DFT results

Task: estimate the HSE06 result for Pu2Pt2In in P4/mbm (remark: not the ground state).
Answer: near-Fermi-level density of states (DOS, window half-width ≈ 0.2 eV) 0.518 states/eV per atom, spin polarization ratio near the Fermi energy 15.66 % and maximum local spin moment 4.739 μ_B

Task: estimate the r2SCAN+SOC result for epsilon-Au$_{3}$In(0 0 1) (slab thickness = 10.3 Å).
Answer: near-Fermi-level density of states (DOS, window half-width ≈ 0.2 eV) 0.327 states/eV per atom

Task: estimate the MS-PBEl result for PtAg in R-3m.
Answer: near-Fermi-level density of states (DOS, window half-width ≈ 0.2 eV) 0.698 states/eV per atom and average Fermi velocity 5.173 10⁵ m/s

Task: estimate the LDA result for RuIr$_{3}$(1 1 1) in Pm$\bar{3}$m, no. 221 (slab thickness = 4.4 Å) (remark: doubtful).
Answer: near-Fermi-level density of states (DOS, window half-width ≈ 0.2 eV) 1.663 states/eV per atom

Task: estimate the r²SCAN result for a (0001) film of Ru2IrO6 (about 8 Å thick ({111} on the underlying cubic axes)).
Answer: near-Fermi-level density of states (DOS, window half-width ≈ 0.2 eV) 0.291 states/eV per atom

Task: estimate the HSE03 result for the (10-10) surface of Hf3Cu4Si2 in P-62m (21.6 Å film).
Answer: near-Fermi-level density of states (DOS, window half-width ≈ 0.2 eV) 0.336 states/eV per atom

Q: What does SG4 give for Ir$_{3}$Pt(1 1 0) in P4/mmm, no. 123 (slab thickness = 9.6 Å)?
A: The near-Fermi-level density of states (DOS, window half-width ≈ 0.2 eV) is 1.273 states/eV per atom.

Q: What does PBEsol give for TaPt(1 1 0) in Pmma, no. 51 (slab thickness = 8.7 Å)?
A: The near-Fermi-level density of states (DOS, window half-width ≈ 0.2 eV) is 0.790 states/eV per atom.

Q: What does HSE06 give for V$_{4}$AgS$_{8}$(0 0 1) in I$\bar{4}$m2, no. 119 (slab thickness = 14.4 Å)?
A: The near-Fermi-level density of states (DOS, window half-width ≈ 0.2 eV) is 0.097 states/eV per atom, the spin polarization ratio near the Fermi energy is 17.11 % and the maximum local spin moment is 1.670 μ_B.

Q: What does rev-vdW-DF2 give for SrMg$_{4}$(1 1 0) in I4/m, no. 87 (slab thickness = 10.2 Å)?
A: The near-Fermi-level density of states (DOS, window half-width ≈ 0.2 eV) is 0.703 states/eV per atom.

Task: estimate the r2SCAN+rVV10 result for MgZrCo(1 1 0) in Cmcm, no. 63 (slab thickness = 12.4 Å).
Answer: near-Fermi-level density of states (DOS, window half-width ≈ 0.2 eV) 0.757 states/eV per atom

Q: What does PBEsol give for a (0001) thin film of TaNi$_{3}$ (~13 Å thick, outermost Ni replaced by Co)?
A: The near-Fermi-level density of states (DOS, window half-width ≈ 0.2 eV) is 0.838 states/eV per atom, the spin polarization ratio near the Fermi energy is -35.88 % and the maximum local spin moment is 0.304 μ_B.

Task: estimate the LDA result for a 2D slab of Hf$_{4}$Se$_{5}$Te$_{3}$ in Pm, no. 6 (2 monolayers).
Answer: near-Fermi-level density of states (DOS, window half-width ≈ 0.2 eV) 0.138 states/eV per atom

Task: estimate the HSE06 result for SrPtCuAs$_{2}$(1 0 0) in P4/nmm, no. 129 (slab thickness = 6.5 Å).
Answer: near-Fermi-level density of states (DOS, window half-width ≈ 0.2 eV) 0.403 states/eV per atom

Task: estimate the r2SCAN+SOC result for V$_{4}$Mo$_{5}$ in I4/mmm, no. 139.
Answer: near-Fermi-level density of states (DOS, window half-width ≈ 0.2 eV) 0.653 states/eV per atom

Q: What does mBEEF give for YNiSiN(1 0 0) in P4/nmm, no. 129 (slab thickness = 7.2 Å)?
A: The near-Fermi-level density of states (DOS, window half-width ≈ 0.2 eV) is 0.534 states/eV per atom.

Task: estimate the PBEsol result for HfZrCN(11$\bar{2}$0) in P3m1, no. 156 (slab thickness = 8.0 Å).
Answer: near-Fermi-level density of states (DOS, window half-width ≈ 0.2 eV) 0.405 states/eV per atom

Task: estimate the r2SCAN+SOC result for YZr$_{5}$N$_{6}$(0 1 0) in C2/m, no. 12 (slab thickness = 9.7 Å).
Answer: near-Fermi-level density of states (DOS, window half-width ≈ 0.2 eV) 0.341 states/eV per atom

Task: estimate the HSEsol+SOC result for a (100) thin film of Rh$_{2}$CoSe$_{6}$ (roughly 9 angstroms thick, using the ordered phase's crystallographic axes, outermost selenium atoms replaced by sulfur) (remark: doubtful: the average over energy may be far from the value at the Fermi level itself, and can even change the other way).
Answer: near-Fermi-level density of states (DOS, window half-width ≈ 0.2 eV) 0.544 states/eV per atom

Task: estimate the HSE12 result for RhCu(0 0 1) in I4$_{1}$/amd, no. 141 (slab thickness = 11.1 Å).
Answer: near-Fermi-level density of states (DOS, window half-width ≈ 0.2 eV) 0.406 states/eV per atom

Task: estimate the r²SCAN result for the (100) surface of YZrGe in P4/nmm (12.4 Å film).
Answer: near-Fermi-level density of states (DOS, window half-width ≈ 0.2 eV) 0.933 states/eV per atom

Task: estimate the r²SCAN result for a (010) thin film of Pd$_{3}$Te$_{2}$ (~11 Å thick, outermost Te replaced by Se).
Answer: near-Fermi-level density of states (DOS, window half-width ≈ 0.2 eV) 0.594 states/eV per atom

Q: What does rev-vdW-DF2 give for Rh$_{3}$GeBi$_{2}$(1 0 0) in Cmc2$_{1}$, no. 36 (slab thickness = 11.6 Å)?
A: The near-Fermi-level density of states (DOS, window half-width ≈ 0.2 eV) is 0.686 states/eV per atom.

Q: What does HSE06 give for Be$_{4}$B(1 0 0) in P4/nmm, no. 129 (slab thickness = 8.3 Å)?
A: The near-Fermi-level density of states (DOS, window half-width ≈ 0.2 eV) is 0.146 states/eV per atom.